- clean strained-Si (001) surface (2×1, +3.0% in-plane strain), reaction In (second layer) + Si (top layer) → In (top layer) + Si (second layer) (direct exchange between the top two layers; the two bonded atoms swap places directly, with no adatom or vacancy to help), slab model with a 2.51 nm² lateral cell: r²SCAN+rVV10 (remark: not checked against measurements; a bare dimer is flat rather than buckled in some state; its electronic state is in doubt; on this stretched face a flat dimer may be lower) activation energy 1.19 eV, Ea,rev 1.93 eV
- H-terminated Ge(100)-(2×1) with one H per dimer atom, reaction Ge-H* + SiH2(NEt2)2 → Ge-NEt2* + SiH3(NEt2) (ligand's swap with surface hydrogen), slab model with a 1.28 nm² lateral cell: RPBE//r²SCAN+rVV10 (remark: not checked against measurements; a lower path may exist) barrier height referenced to the adsorbed state 1.94 eV, apparent barrier referenced to separated reactants 2.44 eV, reverse barrier height with respect to the products in their adsorbed state 1.04 eV, overall energy barrier including desorption (largest rise from any state to a later one) 2.44 eV
- hydroxylated α-Al2O3 (0001) with a bridging OH density of 15.3 nm⁻², reaction O-H* + B(OEt)3 → O-B(OEt)2* + EtOH (first ligand exchange), simulation box cross-sectional area: 1.37 nm2: rev-vdW-DF2//r²SCAN+rVV10 (remark: r2SCAN+rVV10 missed its lab check on barriers) E_act (adsorbed reactants → TS) 0.46 eV, E(TS) − E(separated reactants) -0.47 eV, back-reaction barrier from the surface-bound products 0.51 eV, overall energy barrier including desorption (largest rise from any state to a subsequent one) 0.79 eV
- clean Si0.5Ge0.5(001)-(2×1), coherently strained to the Si lattice constant (−2.0%), reaction P (adatom) + Si (top layer) → P (top layer) + Si (adatom) (an adatom's exchange into the top layer), slab model with a 2.36 nm² lateral cell: HSE06-D3(BJ)//r²SCAN+rVV10 (remark: not checked against measurements; one random arrangement of the alloy) forward barrier, highest climb from a minimum to a saddle point 1.15 eV, reverse barrier (largest rise from a minimum to a saddle) 0.88 eV